Calculated properties

## 4H-carborundum [P6₃mc, no. 186], complex of Ga at the Si position and P at the Si position, 4H polytype, charge 0, Cs symmetry
PBEsol at r²SCAN's lattice results
mean distance from P to 4 C neighbours (for the defect's P): 1.813 Å